compound & space group & system & functional & result \\
\hline
CsZnTlH4 & #107 & - & r2SCAN meta-GGA & formation energy 0.0 eV atom⁻¹ \\
Ba6Se3TeS2 & C2/m & -1% biaxial strain in the (001) plane & r2SCAN meta-GGA & longest Se bond length in the first coordination shell 3.344 Å; perpendicular strain ε_⊥ along the (001) normal 0.634 % \\
TiSn2Se6 & #12 & biaxial ε_∥ = -1%, (001) plane & r2SCAN+rVV10 & longest Sn bond length in the first coordination shell 2.753 Å \\
Ni6Cu2C & #225 & - & r2SCAN meta-GGA & atomic volume 10 Å^3/atom \\